Mo2S3Se (#11), +2.4% biaxial strain in the (001) plane, other dimensions held by PET-OMat-S+D3(BJ) (machine-learned potential) -> strain energy E_s 15.70 meV atom⁻¹, average in-plane stress (σ_xx + σ_yy)/2 (tensile > 0) 5.608 GPa